crystal; space group; case; theory; κL ∥ a (within one 100 nm grain) [W/(m K)]; intragranular κ_lat along the b axis (grain size 100 nm) [W/(m K)]; lattice contribution to the thermal conductivity along c within one grain of size 100 nm [W/(m K)]
orthorhombic Ba2LuInSe5; Cmc2_1; evaluated at temperature T = 600 K; r2SCAN+rVV10; 1.3; 0.46; 0.59
orthorhombic Mg2BN2Cl; Pbca; evaluated at temperature T = 300 K; DFT (r2SCAN); 1.9; 2.1; 2.3
triclinic MgGaAlTe2Se2; P1; evaluated at temperature T = 300 K; r2SCAN+rVV10; 2.7; 2.8; 3.6
orthorhombic Ca3GaN3; Cmcm; evaluated at temperature T = 600 K; DFT (r2SCAN); 2.3; 2.2; 2.5
monoclinic MgBeSe2; Cm; evaluated at temperature T = 600 K; DFT (r2SCAN); 4.5; 6.5; 4.6
trigonal CaBiSbO6; P-31c; evaluated at temperature T = 300 K; DFT (r2SCAN); 5.7; 5.7; 2.4
RhGeTe3; R-3; at 600 K; r2SCAN+rVV10; 4.1; 4.1; 0.42
monoclinic GaSi3C3N; Pm; evaluated at temperature T = 300 K; DFT (r2SCAN); 29; 58; 30
orthorhombic Cs2Ni3S4; Fmmm; evaluated at temperature T = 300 K; DFT (r2SCAN); 3.6; 3.2; 0.35
orthorhombic BiCuNiS3; P2_12_12_1; evaluated at temperature T = 600 K; DFT (r2SCAN); 0.79; 1.1; 0.70
rhombohedral Sr3BiRhO6; R-3c; evaluated at temperature T = 300 K; DFT (r2SCAN); 2.1; 2.1; 3.2
orthorhombic BaB4Se7; Pmn2_1; evaluated at temperature T = 600 K; DFT (r2SCAN); 1.1; 1.6; 1.7
monoclinic SmSnF7; P2_1/c; evaluated at temperature T = 600 K; DFT (r2SCAN); 1.2; 1.2; 1.3
BaGa2GeSe6; P1; at 600 K; r2SCAN+rVV10; 0.43; 0.44; 0.42
monoclinic Bi2In4S9; P2_1/m; evaluated at temperature T = 300 K; r2SCAN+rVV10; 0.42; 1.4; 0.46
orthorhombic copper cadmium germanium selenide; Pmn2_1; evaluated at temperature T = 300 K; DFT (r2SCAN); 1.8; 1.3; 1.7